Computed values

With RPBE//r2SCAN+rVV10, we obtain for the reaction Cl* + H* → HCl(g) (recombinative desorption) at neighbouring atoms of two dimers in one row (Si-Cl and Ge-H) on otherwise H-covered Si(001)-2×1 (2.36 nm² cell) (remark: r2SCAN+rVV10 missed its lab check on barriers; a lower path may exist; a spin crossing wasn't calculated; no saddle was found) an activation energy Ea of 2.40 eV.
With transition-state theory on rev-vdW-DF2//r2SCAN+rVV10, we obtain for the reaction HfCp(NMe2)3 → Hf(C5H5)(NMe2)2* + NMe2* (HfCp(NMe2)3 = (cyclopentadienyl)tris(dimethylamido)hafnium) at a full inhibitor layer of isopropanol (bound by iPrOH → C3H7O* + ½ H2; 3.8 per nm²) on bare Ru(0001) surface (1.57 nm² cell, gas at 10 Pa) (remark: not checked against measurements; from a constrained structure, not a true saddle; the final products' energy is unknown; the inhibitors move aside, over an unknown barrier; with estimated vibrations) a log₁₀ of the net reaction rate per surface site (s⁻¹) at 150 °C, side reactions ignored of -32.5, a log₁₀ of the net reaction rate per surface site (s⁻¹) at 250 °C, side reactions ignored of -27.6 and a log₁₀ of the net reaction rate per surface site (s⁻¹) at 350 °C, side reactions ignored of -24.3.
With HSE06 on r2SCAN geometries, we obtain for an O atom (bonded to 2 In and 1 Ga; 3.99 Å from the defect) at an O vacancy (charge +2; the missing O was bonded to 4 In; nearest metals In at 1.7 Å, In at 2.1 Å, In at 2.3 Å, In at 2.5 Å and Zn at 3.2 Å) in amorphous mixed oxide of indium, gallium and zinc in the atomic proportions 5:1:6 (remark: such values missed their lab check; a learned potential made the glass; includes a lasting rearrangement of the glass) a ¹⁷O quadrupolar coupling constant C_Q of 4.03 MHz.
With LAK ΔSCF on r2SCAN geometries, we obtain for an O atom (bonded to 3 Hf at 1.99 to 2.23 Å; 2.2 Å from the defect's centre; 3.8 Å into the monoclinic HfO2(010) from the electrode's outer plane) at an O vacancy (1.6 Å into the monoclinic HfO2(010) from the electrode's outer plane) in a stack of monoclinic HfO2(010) between TiN(001) electrodes with 7.5 more O per nm² (remark: atoms' shifts narrowly missed their lab check; one small model of the interface; a lower structure may be missing; the shift's zero is unsure by a few tenths of an eV) an O 1s XPS chemical shift relative to the average binding energy 3–5.5 Å from the metal electrode in defect-free monoclinic HfO2(010) of 0.37 eV.
With TASK, we obtain for a germanium vacancy (V_Ge) near the interface of SiO2 with (001)-oriented Si0.75Ge0.25 biaxially strained to match silicon (6.3 Å into the Si0.75Ge0.25 from interface 1, at a site bonded to 1 Ge + 3 Si) (remark: one site in one model; shallow levels aren't counted; a nearby site is lower; a lower state of another sort isn't counted) a thermodynamically stable charge state for EF at the Si0.75Ge0.25 valence band maximum of 0.00 e and a stable charge state at the CBM of Si0.75Ge0.25 of -2 e.
With RPBE//rev-vdW-DF2, we obtain for the reaction Al(dmap)(CH3)* → Al(CH3)* + dmap* on Ni(111) (dmap: 1-dimethylamino-2-propoxide) a transition-state energy relative to the adsorbed reactant of 1.35 eV.
Calculations on a pair of neutral Cr and Co atoms in vacuum (lowest electronic state found, the interaction energy over the bare nuclei's repulsion) with scalar-relativistic r2SCAN (remark: not checked against measurements) yield a ratio of the interatomic potential to the unscreened nuclear Coulomb repulsion at 0.5 Å of 0.0585, a ratio of the interatomic potential to the unscreened nuclear Coulomb repulsion at 0.6 Å of 0.0355 and a ratio of the interatomic potential to the unscreened nuclear Coulomb repulsion at 0.7 Å of 0.0223.
With LDA on r2SCAN+rVV10 geometries, we obtain for an unsupported 8-cation-layer (011) slab cleaved from ferroelectric o-HfO2 (Pca21) (polar axis c, at +3% biaxial strain, with 1 × (OH⁻ added on the positive face and H⁺ added on the negative face) per 39 Å² cell) (remark: not checked against measurements; sensitive to the arrangement of H) an E_vac at the face with positive polarisation charge referenced to E_vac at the face with negative polarisation charge of 1.58 eV.
With PBEsol on HSE06 geometries, we obtain for the mean line of the regular Zn atoms inside the amorphous InGaZnO4 in a stack of a-SiO2-coated a-InGaZnO4 (remark: one small model of the interface) a site-to-site standard deviation of the initial-state Zn 2p binding energy shift of 0.22 eV.
With r2SCAN+rVV10//rev-vdW-DF2, we obtain for the loss of one H atom from adsorbed Rh(CH2CHCH2)3 to the Rh(111) surface, leaving Rh(CH2CHCH2)2(CH2CHCH)* and H*, at a hydrogen precoverage of 5.1 atoms per nm² (1.57 nm² cell) (remark: the same calculation in rev-vdW-DF2 missed its lab check on clean surfaces' barriers; any barrier to entering the layer is left out; the slab's lower magnetic state isn't used) a transition-state energy relative to the gas-phase reactant of -1.09 eV.
With LAK on r2SCAN geometries, we obtain for an In atom (neighbours O at 2.07, 2.08, 2.15, 2.18 and 2.25 Å; nearest metal Zn at 2.97 Å; 4.83 Å from the defect) at an O vacancy (charge +1; the missing O was bonded to 1 In and 2 Zn; nearest metals Zn at 1.6 Å, In at 2.0 Å, Zn at 2.5 Å, Zn at 3.3 Å and Zn at 3.4 Å) in amorphous mixed oxide of indium, gallium and zinc in the atomic proportions 2:1:3 (remark: a learned potential made the glass; the structure isn't a minimum in HSE06; it may ionize in a larger cell; this form is never the stable one in HSE06) a s-projected atomic spin population (PAW sphere) of 0.003 electrons, a p component of the local spin magnetization in the PAW sphere of 0.001 electrons and a d-orbital spin population in the atom's PAW sphere of 0.000 electrons.
Calculations on an unsupported w-AlN(0001) film (P6_3mc, 6 cation layers) (2×2 cell, with 3 × (OH⁻ added on the positive face and H⁺ added on the negative face) per 33 Å² cell) with HSE06 on r2SCAN+rVV10 geometries (remark: not checked against measurements) yield an E_surf (mean of both faces, relative to the crystal and free H2O at 0 K) of -0.04 J m-2 and a 0 K formation energy E_form relative to wurtzite bulk (P63mc) and H2O(g) of -7.2 meV per cation.
With rev-vdW-DF2, we obtain for an adatom of F on free-standing monolayer 1T-SnSe2 (remark: the same atoms are lower as another defect; such values missed their lab check) a transition level ε(2+/1+) measured from the VBM of -0.35 eV, a transition level ε(2+/1+) measured down from the CBM of 1.06 eV and an ε(+2/+1) − E_vac of -6.52 eV.
With PBEsol with a finer k-mesh on r2SCAN+rVV10 geometries, we obtain for a shorted capacitor of polar (Pca21) HfO2 (111) between Ru(0001) electrodes (6 cation planes thick, hcp Ru strained to fit the film, abrupt single-domain model, polarization counted from cubic fluorite, polarized from bottom to top, with one O vacancy in the outermost layer at the bottom interface, one per 45 Å², neutral cell) (remark: not checked against measurements) a formation energy of a vacancy with respect to O2 at 0 K, without correction of 3.52 eV.
With RPBE//rev-vdW-DF2, we obtain for the reaction Cu(P(CH3)3)* → Cu* + P(CH3)3* on Al-terminated θ-CuAl2(001) precovered with 10.9 Al per nm² (1.46 nm² cell) a transition-state energy relative to the adsorbed reactant of 0.70 eV, a reverse Ea relative to isolated adsorbed products of 0.87 eV and a change in apparent activation energy relative to the clean surface, both measured from the gas phase of -0.34 eV.
Calculations on NbIr in Pmma with LAK (remark: not checked against measurements; the lattice has imaginary phonons at 295 K in one or more functionals) yield a specific Sharvin conductance, (001) plane of 0.785 ×10¹⁵ S/m², a specific Sharvin conductance, (100) plane of 0.682 ×10¹⁵ S/m², a specific Sharvin conductance, (010) plane of 0.952 ×10¹⁵ S/m², a specific Sharvin conductance, (110) plane of 0.962 ×10¹⁵ S/m², a specific Sharvin conductance, (101) plane of 0.797 ×10¹⁵ S/m² and a specific Sharvin conductance, (011) plane of 0.984 ×10¹⁵ S/m².
With HISS, we obtain for an O vacancy holding two H in amorphous In-Ga-Zn oxide (In:Ga:Zn = 3:2:1) (mean over sites) (remark: a learned potential made the glass; not checked against measurements) a transition level ε(2+/0) measured down from the CBM of -0.40 eV and a +2/0 defect level depth below the conduction band edge (positive = below EC), after any hop to a lower-energy site in each charge state of -0.36 eV.
Calculations on interstitial Ga in amorphous Si3N4 (mean over cells' lowest sites) with r2SCAN (remark: not checked against measurements; a learned potential made the glass; the guest binds to a flaw of the glass in some cells; charge or spin leaves the guest in some cells) yield a transition level ε(1+/0) measured from the VBM of 2.24 eV.
With ωB97M-V//ωB97X-D3(BJ), we obtain for the gas-phase dissociation SnMe3(NHMe)⁺ → SnMe3 + NHMe⁺ (rearranged) (remark: not checked against measurements) a dissociation energy at 0 K of 1.46 eV.
With B2GP-PLYP-D3(BJ)//ωB97X-D3(BJ), we obtain for the gas-phase dissociative electron attachment e⁻ + GeH2MeCl → GeHMeCl + H⁻ (remark: not checked against measurements) a thermodynamic threshold (T = 0 K) of 2.95 eV.
With scalar-relativistic CCSD(T), we obtain for a pair of neutral K and Os atoms in vacuum (lowest electronic state found, relative to the separate atoms) (remark: not checked against measurements; lacks spin-orbit coupling, which matters here) an interatomic potential energy U(r) at r = 1 Å of 141.3 eV, an interatomic potential energy U(r) at r = 1.1 Å of 89.63 eV, an interatomic potential energy U(r) at r = 1.2 Å of 57.86 eV, an interatomic potential energy U(r) at r = 1.3 Å of 37.64 eV, an interatomic potential energy U(r) at r = 1.4 Å of 24.48 eV and an interatomic potential energy U(r) at r = 1.5 Å of 15.55 eV.
With scalar-relativistic Hartree-Fock, we obtain for a pair of neutral Sc and As atoms in vacuum (lowest electronic state found, head-on collision, by centre-of-mass energy) (remark: not checked against measurements) a minimum internuclear distance at a collision energy of 1 eV of 2.127 Å, a minimum internuclear distance at a collision energy of 3 eV of 1.907 Å, a minimum internuclear distance at a collision energy of 10 eV of 1.617 Å, a minimum internuclear distance at a collision energy of 30 eV of 1.336 Å, a minimum internuclear distance at a collision energy of 100 eV of 1.037 Å and a minimum internuclear distance at a collision energy of 300 eV of 0.773 Å.
Calculations on a substitutional arsenic impurity next to a substitutional carbon impurity (As(Si)–C(Si)) in diamond cubic Si in Fd-3m (in its lowest form at each charge) with HSE06 yield a lowest principal value of the defect elastic dipole, q = -1, Fermi energy at the valence-band maximum (expansion positive) of -17.0 eV, a second-largest principal value of the elastic dipole tensor Pij at q = -1 with the Fermi level at the valence band edge (positive sign for expansion) of -17.0 eV and a largest principal elastic dipole component, q = -1, Fermi level referenced to and set at the VBM (positive sign for lattice dilation) of 3.7 eV.
Calculations on one Sn atom on free-standing monolayer h-BN with an isolated B vacancy, rim-substituted by 3 O atoms (where it lands) with r2SCAN+rVV10 (remark: this method missed its lab check) yield a perpendicular distance from the mid-plane of the sheet of 2.55 Å.
Calculations on bis(ethylcyclopentadienyl)ruthenium adsorbed on a full inhibitor layer of (dimethylamino)trimethylsilane (bound by SiMe3(NMe2) + H* → SiC3H9* + C2H7N; 2.7 per nm²), less one molecule per cell, on a-Al2O3 with a surface OH coverage of 7.2 per nm² (1.11 nm² cell) with HSE06-D3(BJ)//r2SCAN+rVV10 (remark: not checked against measurements; one patch of a glass that a learned potential made; the slab has a lower form) yield an energy change on adsorption of the intact molecule (negative if bound) of -1.05 eV.
With optB88-vdW//rev-vdW-DF2, we obtain for the reaction SiN(CH3)2* → N(CH3)2* + Si* on Si-terminated TiSi(210) (axes b < c < a) (remark: the same calculation in rev-vdW-DF2 missed its lab check) a transition-state energy relative to the adsorbed reactant of 0.84 eV.
Calculations on a peroxide defect (q = +2) formed by hole self-trapping in amorphous In-Ga oxide with In:Ga = 3:1 (on atoms within a few Å of an O site at the top of the valence band, originally bonded to Ga at 1.81 Å, In at 2.08 Å, In at 2.09 Å) with HISS (remark: a learned potential made the glass; not checked against measurements, and a related check on crystals missed; a single hole may be bound too weakly; one site in one model) yield a correlation energy U of -0.93 eV.
With harmonic transition-state theory on RPBE//rev-vdW-DF2, we obtain for the reaction HCO* → CO* + H* on Ru/Si-terminated CsCl-type RuSi(110) (remark: the saddle is mainly another motion than the bond's breaking) a log10 of the forward rate constant in s⁻¹ at 200 °C of 11.7, a log10 of the forward rate constant in s⁻¹ at 300 °C of 12.1, a log10 of the forward rate constant in s⁻¹ at 400 °C of 12.4 and a log10 of the backward rate constant in site⁻¹ s⁻¹ at 300 °C and unit coverages of 0.6.
With r2SCAN+rVV10 on rescaled rev-vdW-DF2 geometries, we obtain for Cu(110) with one Cu atom 1.2 Å below the surface replaced by B (B relaxes off the site) (remark: the same calculation in rev-vdW-DF2 missed its lab check on pure metals; a whole plane shifted sideways, so it may depend on the slab's size) a substitution energy of B for Cu (B referenced to gas-phase BH3 minus 3/2 H2, Cu to solid Cu) of 0.30 eV.
With r2SCAN on PBEsol geometries, we obtain for W45N30O25 with an amorphous structure (melt-quenched) (remark: not fully relaxed; a learned potential made the glass) a W share of the Fermi-level PDOS (approx.) of 87 %, a N share of the Fermi-level PDOS (approx.) of 7 % and an O share of the Fermi-level PDOS (approx.) of 6 %.
With LDA, we obtain for CuInP2S6-type monolayer CuInP2S6 (at +4% biaxial strain, in a form with no polar shift, on the polar form's lattice) (remark: not checked against measurements) an E − E_polar of 326.38 meV per 10-atom cell.
With r2SCAN, we obtain for B on Al's site in InAl7N8 in Cm (an ordered alloy, on the 4b site with 4 N neighbours at a mean 1.89 Å) a Bader charge of the B atom in charge state +1 of 2.25 e and a Bader charge of the B atom in charge state 0 of 2.19 e.